Simulation summary

Task: estimate the HSE result for a statistically disordered mixed crystal of RuSiGe (Ge fraction 0.891) (P213).
Answer: calculated bandgap 0.62 eV

Task: estimate the r²SCAN result for PbTi3O7 (P21/m).
Answer: calculated bandgap 2.36 eV

Task: estimate the HSE result for a statistically disordered mixed crystal of Zn0.629Pb0.371Se (F-43m) (remark: The cell didn't keep the structure that is given, since its atoms moved up to 1.5 Å from their sites and it was strained by 8%, so its values are those of a distorted form).
Answer: calculated bandgap 1.88 eV

Task: estimate the r²SCAN result for AgPtF5 (C2/c).
Answer: calculated bandgap 0.48 eV